First-principles data

According to DFT-HSE06, trigonal ordered MoVS1.5Te2.5 (P3m1) has a density of states within about 0.4 eV of the Fermi level of 0.120 states/eV per atom, a spin polarisation near the Fermi level of -3.17 % and a largest spin moment on one atom of 1.352 μB.